Computed values

a-Si3N4 with an areal density of 4.3 per nm² for NH2 and 4.3 per nm² for NH, reaction C3H7Cl2Si* + H* → C3H8 + Cl2Si* at a full inhibitor layer of trichloro(propyl)silane (bound by Si(nPr)Cl3 + H* → SiC3H7Cl2* + HCl; 2.6 per nm²), surface cell area 1.16 nm² | transition-state theory on optB88-vdW//r2SCAN+rVV10 (remark: r2SCAN+rVV10 missed its lab check on layers' densities and losses; its edge-sharing tetrahedra may be unusually reactive; one patch of a glass that a learned potential made; the slab has a lower form; with estimated vibrations) | decadic logarithm of the rate constant for the forward step in s⁻¹ at 250 °C: -17.8
amorphous Al2O3 with 7.2 OH/nm², reaction C4H10O3P* + H* → C4H10 + HO3P* at a full inhibitor layer of butylphosphonic acid (bound by BuPO3H2 + OH* → PC4H10O3* + H2O; 5.4 per nm²), surface cell area 1.11 nm² | transition-state theory on ωB97M-V//r2SCAN+rVV10 (remark: r2SCAN+rVV10 missed its lab check on layers' densities and losses; a higher saddle may lie on the way; one patch of a glass that a learned potential made; other bonds change too; the slab has a lower form; with estimated vibrations) | decadic logarithm of the rate constant for the forward step in s⁻¹ at 250 °C: -18.7
amorphous HfO2 with 6.7 OH/nm², reaction C4H7O2* + H* → C3H8 + CO2* at a full inhibitor layer of butanoic acid (bound by nPrCOOH + OH* → C4H7O2* + H2O; 5.0 per nm²), surface cell area 1.19 nm² | transition-state theory on HSE06-D3(BJ)//r2SCAN+rVV10 (remark: r2SCAN+rVV10 missed its lab check on layers' densities and losses; one patch of a glass that a learned potential made; with estimated vibrations) | decadic logarithm of the rate constant for the forward step in s⁻¹ at 250 °C: -18.3
bare W(110), reaction C2H5O* → C2H4O + H* at a full inhibitor layer of ethanol (bound by EtOH → C2H5O* + ½ H2; 6.7 per nm²), 1.48 nm² cell | transition-state theory on rev-vdW-DF2//r2SCAN+rVV10 (remark: r2SCAN+rVV10 missed its lab check on layers' densities and losses; with estimated vibrations) | decadic logarithm of the rate constant for the forward step in s⁻¹ at 250 °C: 7.0